Computed values

Formula; Symmetry; Case; Functional; Remark; Result
MnB; Cmcm; Zr substituting for Mn, 1 in 12; SOGGA; -; "density of states within about 0.4 eV of the Fermi energy 0.574 states/eV per atom; degree of spin polarisation around EF 19.96 %; net spin magnetization integrated over the cell 18.77 μB; max. atomic spin moment ms 1.938 μB"
Ti2Nb2CN3; P4mm; substitutional S on the N site (site 3 of 3), 1 out of 12; SG4; -; density of states within about 0.4 eV of the Fermi energy 0.444 states/eV per atom
ThSi2-type yttrium disilicide; -; substitutional K on the Y site, 25% K doping; rev-vdW-DF2; -; density of states within about 0.4 eV of the Fermi energy 0.379 states/eV per atom
Si4C; Imm2; substitutional Ga on the Si site (site 2 of 5), 1 out of 40; r2SCAN+SOC; -; density of states within about 0.4 eV of the Fermi energy 0.080 states/eV per atom
Y4GaN3; P6_3/mmc; neutral interstitial N, 48-atom host supercell; mBEEF; -; density of states within about 0.4 eV of the Fermi energy 0.236 states/eV per atom
CeNiSb2; P4/nmm; neutral vacancy on the Ni sublattice, 32-atom host supercell; HSE06; -; density of states within about 0.4 eV of the Fermi energy 0.684 states/eV per atom
FeGa; R-3m; substitutional Bi on the Fe site (site 1 of 3), 1 out of 13; r2SCAN; -; "density of states within about 0.4 eV of the Fermi energy 0.496 states/eV per atom; degree of spin polarisation around EF -36.83 %; net spin magnetization integrated over the cell 28.53 μB; max. atomic spin moment ms 2.631 μB"
LaY4Al5; P4/mmm; neutral vacancy on the Y sublattice (site 2 of 2), 40-atom host supercell; PBEsol; -; density of states within about 0.4 eV of the Fermi energy 0.570 states/eV per atom
Nb3Te4; P63/m; S substituting for Te (6-fold site), 1 in 16; r2SCAN; -; density of states within about 0.4 eV of the Fermi energy 0.397 states/eV per atom
Ru3Pt; P6_3/mmc; -; HSE06; -; density of states within about 0.4 eV of the Fermi energy 0.830 states/eV per atom
Sr2CoO2Br2; I4/mmm; Cl substituting for O, 1 in 10; rVV10; -; "density of states within about 0.4 eV of the Fermi energy 0.328 states/eV per atom; degree of spin polarisation around EF -73.92 %; net spin magnetization integrated over the cell 11.36 μB; max. atomic spin moment ms 2.010 μB"
V5Ga2Si; I4/mcm; -; r2SCAN; -; density of states within about 0.4 eV of the Fermi energy 0.555 states/eV per atom
TiPdZn2; F-43m; -; MS-B86bl; -; density of states within about 0.4 eV of the Fermi energy 0.466 states/eV per atom
La2PdCu3Al4; C222; -; optB86b-vdW; -; density of states within about 0.4 eV of the Fermi energy 0.669 states/eV per atom
BaAg6P2; P4/mmm; -; HSE06; -; density of states within about 0.4 eV of the Fermi energy 0.173 states/eV per atom
Zn4In4Ga3Ge; P1; -; r2SCAN; -; density of states within about 0.4 eV of the Fermi energy 0.323 states/eV per atom
In2Ga2N3As; Cm; neutral As-on-Ga antisite (site 1 of 2), 32-atom cell; r2SCAN; -; density of states within about 0.4 eV of the Fermi energy 0.113 states/eV per atom
dinickel germanide; P6_3/mmc; substitutional Mo on the Ge site, 16.7% Mo doping; PBEsol; -; density of states within about 0.4 eV of the Fermi energy 0.648 states/eV per atom
Ba2LaFe3O9; P-3m1; neutral antisite La on the Ba sublattice, 45-atom host supercell; rMS-RPBEl; -; "density of states within about 0.4 eV of the Fermi energy 0.293 states/eV per atom; degree of spin polarisation around EF -28.44 %; net spin magnetization integrated over the cell 34.97 μB; max. atomic spin moment ms 3.438 μB"
IrIn2BiO8; Cmmm; neutral vacancy on the O sublattice (next to 1 Bi, 1 In and 1 Ir), 24-atom host supercell; PBEsol; "not the ground state; doubtful: the moment doesn't fit the electron count, so bands are partly filled on this k-mesh"; "density of states within about 0.4 eV of the Fermi energy 0.318 states/eV per atom; degree of spin polarisation around EF 5.72 %; net spin magnetization integrated over the cell 3.401 μB; max. atomic spin moment ms 0.714 μB"
BaAuAl2Ge; I4mm; substitutional Sb on the Ge site, 1 out of 5; HSE06; -; density of states within about 0.4 eV of the Fermi energy 0.262 states/eV per atom
Y3Rh2AgIn3; P-62m; -; optB88-vdW; -; density of states within about 0.4 eV of the Fermi energy 0.615 states/eV per atom
Nb5B2P; Fmmm; -; r2SCAN-L; -; density of states within about 0.4 eV of the Fermi energy 0.287 states/eV per atom
Ti4CrGa3; I4/mmm; substitutional Ta on the Ti site, 1 out of 16; PBEsol; -; density of states within about 0.4 eV of the Fermi energy 0.690 states/eV per atom
Ir5RhAl6; Cmmm; -; r2SCAN; -; density of states within about 0.4 eV of the Fermi energy 0.291 states/eV per atom
Pt2AuZn7; P3m1; Al substituting for Pt (8-fold site), 1 in 6; PBEsol; doubtful; density of states within about 0.4 eV of the Fermi energy 0.290 states/eV per atom
HfPo; P6_3/mmc; (11-20) facet, 3.7 Å thick; HSE06; -; density of states within about 0.4 eV of the Fermi energy 0.997 states/eV per atom
Ta6WCo5; Immm; -; r2SCAN; not the ground state; "density of states within about 0.4 eV of the Fermi energy 0.472 states/eV per atom; degree of spin polarisation around EF 50.80 %; max. atomic spin moment ms 1.653 μB"
Nb2Ni; I4/mcm; -; r2SCAN+rVV10; -; density of states within about 0.4 eV of the Fermi energy 0.988 states/eV per atom
ScRu2Ga2; P4/mbm; -; N12; -; density of states within about 0.4 eV of the Fermi energy 0.437 states/eV per atom
W4Ge3Si5; Amm2; substitutional Al on the Si site (next to 3 Ge, 2 Si and 5 W), 20% Al doping; optB88-vdW; -; density of states within about 0.4 eV of the Fermi energy 0.255 states/eV per atom
HfNbTi3C5; I4mm; substitutional Zr on the Hf site, 1 out of 5; HISS; -; density of states within about 0.4 eV of the Fermi energy 0.144 states/eV per atom